DFT results

At the PBEsol level, the (0001) face of trigonal copper zinc arsenide CuZnAs (P-3m1) (21.6 Å film) shows a surface energy σ of 0.57 J/m². According to PBEsol, tetragonal Ga4NAs2Sb (I-42m) has a computed min. direct gap of 0.244 eV. According to HSE12, hexagonal CaYPt4In2 intermetallic (P-6m2) has a computed Eg of 0.00 eV. According to PBEsol, a film with its surfaces parallel to the (11-20) planes of V3PO7 (about 8 Å thick (on the ordered crystal's own axes), with Mn for the outermost V) has a magnetization M of 0.73 μ_B/atom. At the r²SCAN level, triclinic Sr2Ni2SbAsN (P1) shows a ρ of 5.863 g/cm^3, a mean distance to the closest neighbouring atom of 2.233 Å, an average distance between As and its 3 nearest neighbours of 2.383 Å and an average distance between Sb and its 3 nearest neighbours of 2.532 Å. According to PET-OMat-S (machine-learned potential), a neutral N vacancy (VN) in cubic titanium tantalum nitride Ti3TaN (Pm-3m) (40-atom cell, from the pure elements) has a formation energy E_f of 4.17 eV. At the PBEsol level, tetragonal Hf2NbGa intermetallic (P4/mmm) shows a lowest Γ-point phonon frequency excluding acoustic modes (imaginary reported as negative) of 102.7 cm⁻¹. At the DD-r2SCANH level, C incorporated on the Ge sublattice (CGe) (site 2 of 2) in orthorhombic SnGe2Si5 (Pmm2) (1 in 8) shows a computed widest band gap in the vicinity of the Fermi level of 0.490 eV and a computed energy gap between occupied and unoccupied states of 0.490 eV.